wurtzite AlN (space group P63mc), Si on Al's site next to a vacancy of Al, charge 0, spin 1, about C1 symmetry, nucleus: Al with 4 N at 1.86 to 1.92 Å, 5.03 Å from the atom with the most spin by HSE06 => ²⁷Al nuclear quadrupole coupling constant (NQCC) -3.77 MHz, asymmetry parameter η 0.06, atomic spin population (Voronoi partitioning) 0.000 electrons, net s-electron spin within the atom's projector augmented-wave sphere -0.003 electrons, l = 1 component of the spin population in the atom's PAW sphere -0.005 electrons, N_d↑ − N_d↓ in the atom's PAW sphere 0.004 electrons
alpha-Al2O3 (space group R-3c), Re on Al's site, charge -1, spin 1/2, about C1 symmetry, nucleus: Al with 6 O at 1.81 to 1.98 Å, 3.47 Å from the atom with the most spin by r2SCAN on HSE06 geometries => ²⁷Al nuclear quadrupole coupling constant (NQCC) -4.08 MHz, atomic spin population (Voronoi partitioning) 0.003 electrons
4H-SiC (space group P63mc), Al on Si's site next to O on C's site, 4H polytype, charge 0, spin 1/2, on the hexagonal site of C and the quasi-cubic site of Si, about C1 symmetry, nucleus: Al with 1 O at 1.94 Å and 3 C at 1.95 to 1.97 Å, part of the defect, 3.31 Å from the atom with the most spin by DD-PBE0 on HSE06 geometries => ²⁷Al nuclear quadrupole coupling constant (NQCC) 16.9 MHz, atomic spin population (Voronoi partitioning) 0.023 electrons
wurtzite GaN (space group P63mc), Al on Ga's site next to Li on Ga's site, charge 0, spin 1, about C1 symmetry, nucleus: Al with 4 N at 1.84 to 1.92 Å, part of the defect, 3.86 Å from the atom with the most spin by PBEsol on HSE06 geometries => ²⁷Al nuclear quadrupole coupling constant (NQCC) -5.04 MHz, atomic spin population (Voronoi partitioning) 0.000 electrons